- GeTe2O6 (space group P21/c), temp. 600 K: r2SCAN meta-GGA median velocity of phonons carrying heat along the best-conducting direction 2.0 km/s, median heat-carrier lifetime in the most thermally conductive direction 8.5 ps
- triclinic CaSi2O5, temp. 300 K: r2SCAN meta-GGA κ-weighted median phonon group velocity for transport along the least conductive direction 2.5 km/s, median relaxation time τ of the heat carriers in the most thermally resistive direction 5.0 ps
- CdSbS2Cl (space group Pnma), temp. 300 K: r2SCAN meta-GGA κ-weighted median phonon group velocity for transport along the least conductive direction 1.4 km/s, median relaxation time τ of the heat carriers in the most thermally resistive direction 10 ps
- ε-InSe, temp. 300 K: r2SCAN+rVV10 κ-weighted median phonon group velocity for transport along the least conductive direction 0.88 km/s, median relaxation time τ of the heat carriers in the most thermally resistive direction 72 ps